compound, space group, system, theory, remark, result
HfCoPtIn, R3m, "neutral vacant cobalt site, relative to the pure elements, supercell of 32 atoms", r2SCAN, doubtful: it includes the strain energy of another functional's geometry, E_f -0.25 eV
La₆AgAuO₁₂, C2/m, -, r2SCAN, -, m_e* 1.85 m₀
Ti₂Ru₄Ni₂AlSi₃, I4mm, -, PET-OMat-S (machine-learned potential), -, θ_D from elastic constants 478.6 K
PtSe₂ (platinum diselenide), R3̄m, "nanosheet, 2L", r²SCAN+rVV10, -, electron affinity 4.58 eV